Computed values

With DFT-r2SCAN, we obtain for La2AgAuGa4 (Amm2) a mean Ag–neighbor distance (11 nearest neighbors) of 3.057 Å.